Within r2SCAN+rVV10, Ba2PaP3 in C2/m is found to have a rigidity modulus of 33 GPa and a Young's modulus (Y) of 84 GPa. Within DFT-PBE, Ca3UN4 in I4/mmm is found to have a V/N of 14.9 Å³/atom. strontium hydroxide bromide in P213 was studied in r2SCAN+rVV10, where its calculated density equals 4.03 g/cm^3, its energy relative to competing phases equals -55 meV/atom and its energy of cohesion equals 4.38 eV per atom. CaCoO2 in P21/m was studied in DFT (r2SCAN), where its calculated density equals 4.62 g/cm^3 and its energy of cohesion equals 5.20 eV per atom. Within r2SCAN+U fit to orders, Monte Carlo, Fe2OF3 in C2/m (transition: Curie) is found to have a Curie temperature from energy mapping of 211 K. LiVF3 in R3c was studied in DFT (r2SCAN), where its V/N equals 10.8 Å³/atom. KNbSe2 in P63/mmc was studied in HSE06+D3, where its calculated band gap equals 1.33 eV. Within DFT (r2SCAN), MnRhPtZn in P4mm is found to have a calculated density of 12.38 g/cm^3, an energy relative to competing phases of 35 meV/atom, an energy of cohesion of 4.52 eV per atom and a DOS(EF) of 0.34 per eV per atom.